{"compound": "C11b WSi2 with S substituted on W sites at the (114)[1-10] symmetric tilt grain boundary", "system": "one solute atom per 0.82 nm²", "method": "PBEsol", "remark": "not checked against measurements; the solute relaxes over 1 Å off that site", "segregation energy at the most stable site, relative to a substitutional site in bulk WSi2 (negative = favorable segregation) [eV]": -2.10}